First-principles data

formula; space group; method; magnetic moment [Bohr magnetons per atom]
NaFeUN3; P21/m; DFT-r2SCAN; 0.00